First-principles data

With PBEsol, harmonic, we obtain for Nb2Sn (space group Cmcm) (element: Sn) a one-dimensional root mean square displacement of tin atoms at 298 K (PBEsol) of 0.066 angstrom.